Simulation summary

orthorhombic CuMg3Sn2S8 (Imm2, #44) was studied in r²SCAN, where its rms displacement at 298 K (Sn, a) equals 0.107 Å, its rms displacement at 298 K (Sn, b) equals 0.090 Å, its rms displacement at 298 K (Sn, c) equals 0.093 Å, its rms displacement at 298 K (S, a) equals 0.100 Å, its rms displacement at 298 K (S, b) equals 0.095 Å and its rms displacement at 298 K (S, c) equals 0.096 Å.